* hafnon (HfSiO₄), (N_O–N_O) defect complex, charge 0: r2SCAN (remark: such values missed their lab check) O 1s XPS binding energy shift from the pristine host (initial-state approximation, one atom 5.5 Å away from the defect center) 0.27 eV
* gaseous NbCl5(OH2), name: aquapentachloroniobium: ωB97M-V//ωB97X-D3(BJ) (remark: not checked against measurements) first vertical ionization energy 10.76 eV, adiabatic ionization potential 9.75 eV, EA_v 2.83 eV, adiabatic electron affinity (AEA) 3.28 eV, VDE (anion) 3.61 eV